r2SCAN+D3(BJ)-ATM predicts that Sr2YCu3O6(101) surface (space group P4/mmm, No. 123) (3.6 Å film) has a workfunction of 4.30 eV.
DFT-PBEsol predicts that a (10-10) film of La6GaSb2 (about 15 Å thick (on the ordered crystal's own axes), with Ce for the outermost La) has a workfunction of 2.84 eV.
DFT-HSE06 predicts that the (110) surface of TaRuCoZn (space group F-43m) (16.9 Å film) has a workfunction of 4.50 eV.
DFT-HSE06 gives the (101) surface of Ca3La4 (space group I4/mmm) (11.1 Å film) a workfunction of 2.82 eV.
DFT-r2SCAN gives a sheet of Pd5SnSe2 a workfunction of 4.99 eV.
vdW-DF2 gives a (110) slab of Ag3CuAl2 (about 9 Å thick (on the ordered crystal's own axes), with Ir for the outermost Ag) a workfunction of 4.62 eV.
DFT-PBEsol predicts that a (010) slab of ScHfAu4 (about 9 Å thick ({100} on the underlying tetragonal axes), with Pt for the outermost Au) has a workfunction of 4.26 eV.
HISS+SOC gives MgHfAs2(11-20) surface (space group R-3m, No. 166) (5.7 Å film) (remark: doubtful: this k-mesh is coarse for a metal) a workfunction of 4.38 eV.
DFT-HSE06 gives the (100) surface of CoAg3Cu2 (space group C2/m) (12.3 Å film) (remark: doubtful) a workfunction of 4.14 eV.
TM gives PdNiIn2(110) surface (space group Fm-3m, No. 225) (9.0 Å film) a workfunction of 4.52 eV.
DFT-r2SCAN predicts that a (10-10) slab of Fe2Ge (about 11 Å thick) has a workfunction of 4.65 eV.
DFT-PBEsol gives the (110) surface of Ba2SrGa (space group P4/mmm) (5.8 Å film) a workfunction of 2.55 eV.